First-principles data

Within r2SCAN, Zr2Ti2GeSi in P4mm is found to have a N(E_F) of 0.56 per eV per atom.
Ra2NiCoS4 in P4mm was studied in r2SCAN, where its N(E_F) equals 0.17 per eV per atom.
Within r2SCAN, monoclinic Ga5Y4Si2 in P2/m is found to have a N(E_F) of 0.47 per eV per atom.
Within r2SCAN, orthorhombic WTa2Ge6 in C222 is found to have a N(E_F) of 0.25 per eV per atom.
monoclinic Au6MnMg in C2/m was studied in r2SCAN, where its N(E_F) equals 0.30 per eV per atom.
Within r2SCAN, rhombohedral Rh2NiSc4 in R-3m is found to have a N(E_F) of 0.51 per eV per atom.
Within r2SCAN, tetragonal AuNi2Ta in I-4m2 is found to have a N(E_F) of 0.67 per eV per atom.
Nb4FeGe in P4/mcc was studied in r2SCAN, where its N(E_F) equals 0.80 per eV per atom.
orthorhombic Al3CuRu2 in Cmmm was studied in r2SCAN, where its N(E_F) equals 0.32 per eV per atom.
Within r2SCAN, monoclinic AgPdLa2 in P21/m is found to have a N(E_F) of 0.92 per eV per atom.
Within r2SCAN, orthorhombic NbTa14Ti in Cmmm is found to have a N(E_F) of 1.29 per eV per atom.
orthorhombic Al4Ba3 in Immm was studied in r2SCAN, where its N(E_F) equals 0.74 per eV per atom.
monoclinic VCaOSe2 in C2/m was studied in r2SCAN, where its N(E_F) equals 0.14 per eV per atom.
Within r2SCAN+rVV10, Ca2Sb in P4/nmm is found to have a N(E_F) of 0.12 per eV per atom.
Within r2SCAN, LaMgSi2 in I41/amd is found to have a N(E_F) of 0.22 per eV per atom.
Within r2SCAN, monoclinic In4MnLiS8 in Cm is found to have a N(E_F) of 0.015 per eV per atom.
monoclinic Sn3Ga8Ba3 in C2/m was studied in r2SCAN, where its N(E_F) equals 0.33 per eV per atom.
Within r2SCAN, tetragonal ordered La2Mg0.5Zn2.5 in P4/mmm is found to have a N(E_F) of 0.76 per eV per atom.
Within r2SCAN, trigonal Zn2Pt2YBa in P-3m1 is found to have a N(E_F) of 0.62 per eV per atom.
Within r2SCAN, tetragonal SnZrHf2 in P4/mmm is found to have a N(E_F) of 0.81 per eV per atom.
Ca3Rh7Ga2 in R-3m was studied in r2SCAN, where its N(E_F) equals 0.37 per eV per atom.
monoclinic PaYK2S4 in P2/m was studied in r2SCAN+rVV10, where its N(E_F) equals 0.27 per eV per atom.
Within r2SCAN, orthorhombic In3AsS2 in Immm is found to have a N(E_F) of 0.25 per eV per atom.
tetragonal Cu6PtRh in P4/mmm was studied in r2SCAN, where its N(E_F) equals 0.66 per eV per atom.
SrLa4Cr5O15 in C2/m was studied in r2SCAN+U, where its N(E_F) equals 0.50 per eV per atom.
Within r2SCAN, tetragonal Al2Pd9Mg in P4/mmm is found to have a N(E_F) of 0.83 per eV per atom.
monoclinic NbHfS4 in P2/m was studied in r2SCAN+rVV10, where its N(E_F) equals 0.38 per eV per atom.
Cr3Ni5 in Cmmm was studied in r2SCAN, where its N(E_F) equals 0.95 per eV per atom.
Within r2SCAN, orthorhombic Sr3O2F in Cmcm is found to have a N(E_F) of 0.13 per eV per atom.
hexagonal Zn3Fe2Zr3 in P-62m was studied in r2SCAN, where its N(E_F) equals 0.68 per eV per atom.
monoclinic ZnAgCa2N in P21/m was studied in r2SCAN, where its N(E_F) equals 0.33 per eV per atom.
monoclinic CoZr2As in P21/m was studied in r2SCAN, where its N(E_F) equals 0.59 per eV per atom.